1. orthorhombic Ti3AlO (titanium aluminum oxide) (Cmcm, no. 63): AM05 density of states within about 0.4 eV of the Fermi energy 0.638 states/eV per atom